With r2SCAN, we obtain for TaMnFeCo (space group F-43m) a total magnetic moment per atom of 1.26 μB per atom.
With r2SCAN, we obtain for CeCdAsO (space group P4/nmm) a total magnetic moment per atom of 0.00 μB per atom.